Computed values

Q: What does HSE06 hybrid DFT give for Cd₈TeSe₄S₃ (P3m1) (remark: doubtful: it includes the strain energy of another functional's geometry)?
A: The energy of mixing from Cd2SeS and Cd2TeSe in the P3m1 structure is 2.642 meV/atom.